Computed values

r²SCAN+rVV10 gives trigonal BiSeBr (space group P3m1) an energy of formation of -0.6 eV/atom.

DFT-r2SCAN predicts that hexagonal YF3 (space group P63/m) has an energy of formation of -4.5 eV/atom. Experimentally, YF3 (Pnma) has a formation enthalpy of -1718.8 kJ/mol (298 K).

DFT-r2SCAN gives monoclinic TaCd2Na3O6 (space group C2/m) an energy of formation of -2.1 eV/atom.

DFT-r2SCAN predicts that Li3Rh2H6 (space group I4/mmm) has an energy of formation of -0.4 eV/atom.